DFT results

| Compound | Symmetry | System | Method | Result |
|---|---|---|---|---|
| ZrTi2GeO8 | Cmm2 | (010) face, 9.9 Å slab | DFT (LDA) | calculated lowest direct bandgap 1.029 eV |
| Ge3AsO4F3 | R3 | - | rev-vdW-DF2 | volume per atom 17 Å³/atom |
| Rh3CuAl4 | Pmmm | neutral Al-on-Cu antisite defect, simulation box of 32 atoms | SCAN+rVV10 | mean density of states in a window of roughly ±0.4 eV centred on EF 0.296 states/eV per atom |
| RuIr2Co | - | thin (100)-oriented layer, thickness ≈ 8 Å, indexed as {110} in the underlying tetragonal cell | DFT-r2SCAN | magnetic moment 0.9 μ_B/atom |
| W2S2SeTe | P3m1 | - | DFT-HSE06 | calculated width of the largest electronic gap close to EF 0.285 eV; calculated HOMO-LUMO energy gap ΔEHL 0.285 eV |
| CaAg4Al8Si | P4mm | neutral Si-on-Ag antisite defect (site 2 of 4), simulation box of 28 atoms | DFT-r2SCAN | mean density of states in a window of roughly ±0.4 eV centred on EF 0.271 states/eV per atom |
| In5SnSb2AsTe | P1 | - | DFT-PBEsol | ΔEf -0.1 eV per atom |
| KAuCl2 | P6_3/mmc | - | DFT-PBEsol | calculated width of the largest electronic gap close to EF 3.581 eV; calculated HOMO-LUMO energy gap ΔEHL 3.581 eV |